DFT results

[MACE-MPA-0 (machine-learned potential)] Li₃SbNi₂O₆ (C2/c, #15): transverse speed of sound in a polycrystal = 3.386 km/s, elastic Debye temperature = 521.1 K
[PET-OMat-S (machine-learned potential)] Li₇TaO₆ (R3, #146), +0.75% axial strain in the [11̄00] direction: volume = 9.5 Å³/atom
[PBEsol] RbSn₂PCl₆ (P4/mmm, #123): density of states within about 0.2 eV of the Fermi level = 1.425 states/eV per atom
[PW91] CdMnTe2 (Pmmm) (remark: doubtful): density of states within about 0.4 eV of the Fermi level = 0.199 states/eV per atom